First-principles data

Formula; Case; Method; Remark; Result
α-Ga2O3 (R-3c) with a 2.08% F fraction on the O sublattice (1.3×10²¹ cm⁻³); periodic array of neutral dopants, at the undoped r2SCAN lattice, no spin-orbit coupling; LAK on r2SCAN geometries; the same calculation in HSE06 missed its lab check; "computed shift in band-gap energy when the undoped host is given as many electrons, balanced by a uniform positive background charge -0.014 eV; optical effective mass for the same electron doping modelled by a uniform neutralising background instead of dopants 0.438 m_0; unscreened free-carrier plasma energy of the undoped crystal with as many electrons and a uniform neutralising background 2.02 eV"
P-4m2 phase of InAlP2 with beryllium substituted for 6.25% of its indium atoms (6.8×10²⁰ dopants per cm³); ordered alloy, periodic array of neutral dopants, at the undoped r2SCAN lattice, no spin-orbit coupling; r²SCAN; the same calculation in HSE06 missed its lab check; "computed hole-induced band gap change in the pristine host (jellium model, equal carrier density) 0.028 eV; hole optical mass in the jellium-doped pure host at equal carrier density 0.666 m_0; unscreened Drude plasma frequency of the pure host with equivalent jellium-compensated hole doping 1.19 eV"
S-doped GaAlAs2 (P-4m2, 1.4×10²¹ cm⁻³, 6.25% of As sites substituted); ordered alloy, periodic array of neutral dopants, at the undoped r2SCAN lattice, no spin-orbit coupling; HSE06 on r2SCAN geometries; this method missed its lab check; computed shift in band-gap energy when the undoped host is given as many electrons, balanced by a uniform positive background charge -0.018 eV
Zn2SnO4 (P4122) with 25% of the Sn sites occupied by Ta (3.1×10²¹ cm⁻³); periodic array of neutral dopants, at the undoped r2SCAN lattice, no spin-orbit coupling; LAK on r2SCAN geometries; the same calculation in HSE06 missed its lab check; "computed shift in band-gap energy when the undoped host is given as many electrons, balanced by a uniform positive background charge -0.020 eV; absorption-edge upshift ΔE (undoped host + jellium, same electron concentration n) 1.897 eV; optical effective mass for the same electron doping modelled by a uniform neutralising background instead of dopants 0.571 m_0; unscreened free-carrier plasma energy of the undoped crystal with as many electrons and a uniform neutralising background 2.73 eV"